First-principles data

Gd<sub>3</sub>NCl<sub>6</sub> (space group P-1, No. 2); r2SCAN+rVV10; volume per atom: 23.7 Å^3/atom